Computed values

Calculations on Mg1 Zn1 [#166] with r²SCAN+D3(BJ)-ATM (remark: doubtful) yield a mean carrier speed at the Fermi energy of 9.141 10⁵ m/s.

With DFT (r2SCAN), we obtain for Ag1 In1 Mn1 Zn1 [#99] (-2.25% uniaxial strain along [110], other dimensions held) a mean carrier speed at the Fermi energy of 6.135 10⁵ m/s, a max. atomic spin moment m_s of 3.714 Bohr magnetons, a strain energy per atom of 4.069 meV/atom and a uniaxial stress (tension positive) of -3.653 GPa.

With vdW-DF3-opt2, we obtain for Ba1 Ca2 Mg1 [#225] (remark: doubtful) a mean carrier speed at the Fermi energy of 3.207 10⁵ m/s.

Calculations on L12 Pt3Ag [#221] (-1.6% uniaxial strain along [001]) with LAK yield a mean carrier speed at the Fermi energy of 4.082 10⁵ m/s, a strain energy per atom of 0.921 meV/atom and a uniaxial stress (tension positive) of -1.200 GPa.